## NbMo2S2Se4 (Cm)
r2SCAN+D3(BJ) results
ΔHf: -0.92 eV/atom

## Hf6In2S (hafnium indium sulfide) (Fm-3m), Sn_In, substituted fraction x = 1/8
DFT (r2SCAN) results
remark: doubtful
ΔE_sub: 0.09 eV